## baddeleyite-type HfO2, vacancy–silicon defect pair (V_O–Si_Hf), charge -1, spin 1/2, on the O site with 3 Hf at a mean 2.08 Å, about C1 symmetry, nucleus: Hf with 7 O at 2.03 to 2.25 Å, 3.41 Å from the atom with the most spin
PBEsol on HSE06 geometries results
remark: the isotropic part lacks core polarization
A_iso(¹⁷⁷Hf): 18.5 MHz
¹⁷⁷Hf dipolar HFC A_dip (A∥ = A_iso + 2A_dip): 0.90 MHz